Simulation summary

compound, space group, method, absorption of a small sphere in water (400 to 700 nm) [μm²/μm³], absorption of a small sphere in water (700 to 1350 nm) [μm²/μm³]
AuTe₂Se, C2/m, r2SCAN+rVV10, 9.9, 1.9